Y5NiIr4 (P4/mmm)
functional: r2SCAN meta-GGA
unscreened plasma energy of the conduction electrons: 4.62 eV
minimum unscreened plasma energy over polarizations: 4.10 eV
lowest-energy plasmon: 10.93 eV
−Re(ε)/Im(ε) at a wavelength of 633 nm: 0.70
αs (opaque sample): 38 %
luminous transmittance of a 10 nm thick film: 45 %

ScHfGaGe3 (Amm2)
functional: r2SCAN meta-GGA
stiffness matrix element C44: 74.0 GPa
stiffness matrix element C55: 72.8 GPa
stiffness matrix element C66: 107 GPa

SrCeCuSeS2 (Cmcm)
functional: r2SCAN meta-GGA
occupied Se 4p band center relative to the valence band maximum: -3.65 eV
S 3p PDOS per atom integrated over occupied states: 4.9
occupied S 3p band center relative to the valence band maximum: -3.52 eV

La3Pt8Au (R3m)
functional: r2SCAN meta-GGA
La 5d PDOS per atom integrated over occupied states: 2.2
occupied La 5d band centre relative to EF: -3.46 eV
La 4f PDOS per atom integrated over occupied states: 0.2
occupied La 4f band centre relative to EF: -2.61 eV
Pt 5d PDOS per atom integrated over occupied states: 8.9
occupied Pt 5d band centre relative to EF: -3.35 eV